Compound & Symmetry & System & Theory & Remark & Result \\
\hline
Mg3MoN4 & Pmn21, #31 & (010) in-plane biaxial strain of +1.5%, no out-of-plane cell relaxation & hybrid DFT (HSE06) & doubtful & hole conductivity effective mass (directional harmonic mean) 1.582 m₀ \\
post-perovskite CaPtO3 & - & shear strain of +1.5% between the [100] and [010] directions & DFT (LDA) & doubtful & hole conductivity effective mass (directional harmonic mean) 1.929 m₀ \\
YGe3O6H3 & R3m & on the lattice of ScGe3O6H3 & DFT (r2SCAN) & doubtful & hole conductivity effective mass (directional harmonic mean) 3.095 m₀ \\
rock-salt BaO & Fm-3m, #225 & shear strain of +1.5% between the [001] and [110] directions & hybrid DFT (HSE06) & doubtful & hole conductivity effective mass (directional harmonic mean) 0.963 m₀ \\
AgNaIn2Te4 & I-42m, #121 & - & SCAN & - & hole conductivity effective mass (directional harmonic mean) 0.252 m₀ \\
CsPbCO3H & P-6m2, #187 & pressurized to 4.5 GPa & DFT (r2SCAN) & - & hole conductivity effective mass (directional harmonic mean) 0.153 m₀ \\
Al3GaS4F4 & P3m1, #156 & - & r2SCAN+D3(BJ) & - & hole conductivity effective mass (directional harmonic mean) 1.951 m₀; G_VRH 20.07 GPa; Young's modulus E in the Hill approximation 50.69 GPa; elastic stiffness coefficient c11 103.0 GPa; elastic stiffness coefficient c12 33.92 GPa \\
SnTeSe4 & C2/m & - & MS2 & - & hole conductivity effective mass (directional harmonic mean) 0.432 m₀ \\
MgZnMo2O8 & P2, #3 & shear strain of +2.25% between the [010] and [001] directions & mBJ & doubtful: the differences between the cells may be largely numerical noise or rounding & hole conductivity effective mass (directional harmonic mean) 2.901 m₀ \\
ordered ZrS0.2Se1.8 & P3m1, #156 & - & DFT (r2SCAN) & - & hole conductivity effective mass (directional harmonic mean) 0.358 m₀ \\
ZrSiO4 & Cmmm, #65 & - & WC & - & hole conductivity effective mass (directional harmonic mean) 1.696 m₀ \\
C6Al2Cl10N2Te4 & P-1, #2 & - & DFT (LDA) & - & hole conductivity effective mass (directional harmonic mean) 2.061 m₀ \\
ordered Hf0.8Zr0.2Se2 & - & two-dimensional (2D) nanosheet, strained +1.5% along both in-plane axes & DFT-PBEsol & - & hole conductivity effective mass (directional harmonic mean) 0.171 m₀; energy relative to the unstrained structure 4.555 meV atom⁻¹; mean in-plane 2D stress (positive = tensile) 1.189 N/m \\
Y4In3GaO12 & P-1, #2 & - & DFT (r2SCAN) & doubtful & hole conductivity effective mass (directional harmonic mean) 1.375 m₀ \\
LaCrO3 & Imma, #74 & - & DFT (r2SCAN) & doubtful & hole conductivity effective mass (directional harmonic mean) 3.985 m₀ \\
Pb2SnI6 & R-3m, #166 & - & rev-vdW-DF2 & doubtful & hole conductivity effective mass (directional harmonic mean) 1.054 m₀ \\
SiTe & Cm, #8 & - & rVV10 & doubtful: the gap is so narrow that the bands may be inverted & hole conductivity effective mass (directional harmonic mean) 0.363 m₀ \\
Y2TaNbO8 & P-1 & - & DFT-PBEsol & - & hole conductivity effective mass (directional harmonic mean) 1.764 m₀ \\
Cd2ZnC10N4O8H14Cl4 & P-1, #2 & - & r2SCAN+rVV10 & doubtful & hole conductivity effective mass (directional harmonic mean) 2.844 m₀ \\
Cu2ZnCdGa2S6 & P1, #1 & (001) in-plane biaxial strain of +2.4%, no out-of-plane cell relaxation & DFT (r2SCAN) & - & hole conductivity effective mass (directional harmonic mean) 0.473 m₀; energy relative to the unstrained structure 12.59 meV atom⁻¹; average in-plane stress (tensile positive) 4.008 GPa \\
C7H5Cl2NO2 & P-1, #2 & - & r2SCAN+D3(BJ) & doubtful & hole conductivity effective mass (directional harmonic mean) 4.131 m₀ \\
B2CO & I-42d & - & mBEEF & - & hole conductivity effective mass (directional harmonic mean) 0.672 m₀ \\
Ca6SO2Br6 & P-31m, #162 & with the lattice vectors of Ca6SO2Cl6 & r2SCAN+D3(BJ) & - & hole conductivity effective mass (directional harmonic mean) 0.692 m₀; G_VRH 25.84 GPa; Young's modulus E in the Hill approximation 67.19 GPa; elastic stiffness coefficient c11 94.40 GPa; elastic stiffness coefficient c12 39.68 GPa \\
K2CdTiO4 & I-4 & +1.12% shear strain between [001] and [110] & r2SCAN+D3(BJ)-ATM & doubtful & hole conductivity effective mass (directional harmonic mean) 5.951 m₀ \\
Ba2AlGaSn2H2 & P3m1, #156 & [0001] axis strained uniaxially by +0.75% & GLLB-SC & - & hole conductivity effective mass (directional harmonic mean) 0.107 m₀ \\
ThSnSe3 & P21/m, #11 & - & DFT-PBEsol & - & hole conductivity effective mass (directional harmonic mean) 1.017 m₀; G_VRH 27.58 GPa; Young's modulus E in the Hill approximation 69.37 GPa; Poisson's ratio (Hill) 0.258; polycrystalline P-wave velocity 3.429 km/s \\
BeMg2Se2Te & P3m1 & - & DFT (r2SCAN) & - & hole conductivity effective mass (directional harmonic mean) 0.417 m₀; G_VRH 22.07 GPa; Young's modulus E in the Hill approximation 58.11 GPa; elastic stiffness coefficient c11 87.42 GPa; elastic stiffness coefficient c12 35.81 GPa \\
PbRuO3 & P21/m, #11 & pressurized to 2 GPa & mBJ & - & hole conductivity effective mass (directional harmonic mean) 0.706 m₀ \\
CGa4Cl6O & R3m, #160 & pressurized to 1 GPa & r2SCAN+D3(BJ)-ATM & - & hole conductivity effective mass (directional harmonic mean) 1.135 m₀ \\
Hg2Cd5S7 & I-4m2, #119 & - & DFT (LDA) & - & hole conductivity effective mass (directional harmonic mean) 0.232 m₀ \\
RbNa2AgO2 & I4/mmm & - & DFT-PBEsol & doubtful & hole conductivity effective mass (directional harmonic mean) 2.146 m₀ \\
PtGe3SSe3 & Cm, #8 & - & DFT (r2SCAN) & doubtful: it relaxed to a cell whose proportions differ from the given one's by over 8% & hole conductivity effective mass (directional harmonic mean) 0.683 m₀; G_VRH 8.72 GPa; Young's modulus E in the Hill approximation 22.43 GPa; Poisson's ratio (Hill) 0.286; polycrystalline P-wave velocity 2.259 km/s \\